Calculated properties

compound & system & theory & remark & result \\
\hline
gaseous BMe2(OiPr) & name: isopropoxydimethylborane & G0W0@ωB97X-D3(BJ)//ωB97X-D3(BJ) & not checked against measurements & ionization energy of occupied level 13, counted from the highest, degenerate levels grouped 22.0 eV; ionization energy of occupied level 14, counted from the highest, degenerate levels grouped 22.7 eV; ionization energy of occupied level 15, counted from the highest, degenerate levels grouped 24.9 eV; ionization energy of occupied level 16, counted from the highest, degenerate levels grouped 31.4 eV \\
gaseous [TaF5]2 & name: tantalum pentafluoride dimer & G0W0@ωB97X-D3(BJ)//ωB97X-D3(BJ) & not checked against measurements & ionization energy of occupied level 13, counted from the highest, degenerate levels grouped 37.6 eV; ionization energy of occupied level 14, counted from the highest, degenerate levels grouped 38.7 eV \\
gaseous Ti(SiCl3)Cl3 & name: trichloro(trichlorosilyl)titanium & G0W0@ωB97X-D3(BJ)//ωB97X-D3(BJ) & not checked against measurements & ionization energy of occupied level 13, counted from the highest, degenerate levels grouped 26.5 eV \\